Simulation summary

zircon-type ZrSiO4, complex of an Al atom occupying a Si lattice site and a P atom occupying a Si lattice site, charge 0, atom: P with 4 O at 1.54 Å, part of the defect | HSE06 ΔSCF on r2SCAN geometries (remark: such values missed their lab check, which had only other elements) | core-level P 2p binding-energy shift (relative to P on Si's site at charge +1): -0.28 eV